DFT results

When an H atom (of a hydroxyl; nearest O at 0.982 and 1.99 Å; its O has Zn at 2.09 Å (which has 3 O), In at 2.33 Å (6 O), In at 2.35 Å (6 O)) at interstitial H (charge -1; as a hydroxyl; nearest metals Zn at 2.4 Å, Zn at 2.6 Å, In at 2.7 Å, In at 2.8 Å and In at 2.8 Å) in amorphous In-Zn-O with In:Zn = 2:1 is calculated with r²SCAN (remark: such values missed their lab check, which had only other elements; a learned potential made the glass; it may ionize in a larger cell; metals trap two of the electrons, and in HSE06 such forms are almost never as stable as charge +1), the quadrupolar coupling C_Q(²H) is 0.244 MHz and the ηQ is 0.03.